Compound  System  Theory  Remark  Result
CO_ad → Cad + O_ad on the (211) surface of Ir  -  r²SCAN+rVV10//rev-vdW-DF2  not checked against measurements  reaction energy at infinite separation of the adsorbed species 0.70 eV
the reaction CCCCC* → CCCC* + C* on Al/Ir-terminated IrAl(110)  -  rev-vdW-DF2  not checked against measurements  reaction energy at infinite separation of the adsorbed species 0.40 eV
*SiBrCH3 → *CH3 + *SiBr on the Si-terminated (112) facet of tetragonal-phase MoSi2  -  r²SCAN+rVV10//rev-vdW-DF2  not checked against measurements; the surface itself rearranges  reaction energy at infinite separation of the adsorbed species -0.17 eV
amorphous SiO2 with 4.1 OH per nm²  reaction [C2H2N3]* + HfCp(NMe2)3 → NMe2* + [C2H2N3]Hf(C5H5)(NMe2)2 (HfCp(NMe2)3 = (cyclopentadienyl)tris(dimethylamido)hafnium) at a full inhibitor layer of 1,2,4-triazole (bound by triazole + OH* → C2H2N3* + H2O; 3.4 per nm²), 1.45 nm² cell  r²SCAN+rVV10  not checked against measurements; one patch of a glass that a learned potential made; the by-product is still bonded; the slab has a lower form  energy of the byproduct-bound intermediate relative to the separated reactants -1.10 eV
reaction Mo(N(CH3)2)3* → Mo(N(CH3)2)2* + N(CH3)2* on Mo(111)  -  rev-vdW-DF2  this method puts whole depositions too far uphill  reaction energy at infinite separation of the adsorbed species -0.51 eV
Si(110), with one H on each top Si atom  reaction BuSH → SBu* + H* (by S-H scission, opening one of the surface's Si-Si bonds; BuSH = butanethiol), 1.25 nm² cell  HSE06-D3(BJ)//r²SCAN+rVV10  not checked against measurements  reaction energy from the separated reactants to the adsorbed products -0.27 eV
the reaction Ru(C2H4)* → Ru* + C2H4* on Ru(10-15)  -  optB88-vdW//rev-vdW-DF2  this method puts whole depositions too far uphill  reaction energy at infinite separation of the adsorbed species -0.10 eV
fluorinated α-Al2O3(0001), with 15.3 F per nm²  ligand transfer F* + AlCl(CH3)2 → Cl* + AlF(CH3)2, which hands Cl to a top Al atom (originally bonded to 3 O and 3 F; already with 2 Cl in place of as many F), 1.37 nm² cell  RPBE//r²SCAN+rVV10  not checked against measurements; a surface atom is also pulled from its site; the product has a lower form  reaction energy from the separated reactants to the separated products 0.27 eV; ΔE_des of the gaseous product 0.78 eV